DFT (PBEsol) predicts that CaPbZrTiO6 (#6) (+1% biaxial strain parallel to (010)) (remark: doubtful) has a hole conductivity effective mass (directional harmonic mean) of 1.989 m_e.

r2SCAN+rVV10 gives V2WTiO8 (#6) a density of electronic states g(E) within roughly 0.4 eV on either side of the Fermi level of 0.293 states/eV per atom, a near-EF spin polarization of 78.18 % and a highest spin moment of any atom of 1.577 μ_B.